Computed values

Within r2SCAN, SnAu3Ag (P2_1/m, No. 11) (without spin polarization) is found to have an E_f of -0.04 eV per atom.
Within r2SCAN+rVV10, lutetium oxyfluoride (LuOF) (P4/nmm, No. 129) is found to have a mean atomic volume of 12.8 Å³ per atom.
germane (GeH4) (P-43m, No. 215) was studied in r2SCAN+D4, where its mean atomic volume equals 15.4 Å³ per atom.
Co3ZrB2 (P6/mmm, No. 191) was studied in r2SCAN, where its shear modulus G equals 145 GPa and its Young's modulus E equals 367 GPa.
Within r2SCAN+U, VCrO3 (R32, No. 155) is found to have a max. atomic moment of 2.38 Bohr magnetons, a saturation magnetisation μ_0M_s of 0.00 T and an energetic preference for ferromagnetism over the lowest-lying alternative ordering of -34.6 meV per magnetic atom.
MnLi2Se2 (Pmma, No. 51) was studied in r2SCAN+rVV10, where its E_f equals -1.18 eV per atom.
W2LuLiO8 (P2/c, No. 13) was studied in HSE06, where its decomposition energy ΔEd (compound minus competing phases) equals 33 meV/atom.
Within r2SCAN+U+rVV10, Mn2GdNa3O6 (C2/m, No. 12) is found to have a calculated minimum vertical gap between the valence and conduction bands of 1.78 eV.
Within r2SCAN, calcium sulfate (CaSO4) (P4_2/mcm, No. 132) is found to have an E_f of -2.19 eV per atom. Experiment gives CaSO4 (Cmcm) a formation enthalpy of -1433.6 kJ/mol (Hess cycle from reaction enthalpies).
CrMn3F10 (P-1, No. 2) was studied in PBE, where its max. atomic moment equals 3.97 Bohr magnetons, its saturation magnetisation μ_0M_s equals 0.00 T and its energetic preference for ferromagnetism over the lowest-lying alternative ordering equals -2 meV per magnetic atom.
Within PBE+U, CrFeO3 (R-3, No. 148) is found to have a mean atomic volume of 10.3 Å³ per atom.
ReMnSr2O6 (P2_1/c, No. 14) was studied in r2SCAN+rVV10, where its ρ equals 6.88 g/cc, its decomposition energy ΔEd (compound minus competing phases) equals -9 meV/atom, its E_coh equals 5.81 eV per atom and its density of states at the Fermi energy equals 0.22 per eV per atom.
Within r2SCAN, CoSc2C3 (Amm2, No. 38) is found to have a magnetization M of 0.00 μ_B/atom.
Within HSE06, Pt3Rb2Te4 (R-3m, No. 166) is found to have a calculated band-gap energy of 1.57 eV.
Within r2SCAN, Fe2YCa2N5 (Immm, No. 71) is found to have an E_f of -0.75 eV per atom.
Within r2SCAN, Sb6O13 (C2, No. 5) is found to have an E_f of -1.43 eV per atom. When Sb6O13 (Fd-3m) is measured, the formation enthalpy is -2806.8 kJ/mol, or -1.5311 eV/atom (298 K).